{"compound": "TaLiSe2", "space_group": "P-6m2", "method": "PET-OMat-S+D3(BJ) (machine-learned potential)", "mean atomic volume [Å³/atom]": 17.9}